SiO2(101) (α-cristobalite, 4.9 single silanols/nm²), band of the O-H stretch of OH bonded to Si (one mode per cell) at the reacting site before the step Ga-O-H* + HfCl4 → Ga-O-HfCl3* + HCl (earlier: GaMe3 binds at O-H and loses Me as CH4, then H2O replaces the grafted group's Me with OH, releasing CH4 (twice)), 1.6 nm² cell
functional: rev-vdW-DF2
remark: such values missed their lab check in r2SCAN+rVV10
harmonic wavenumber: 3646 cm-1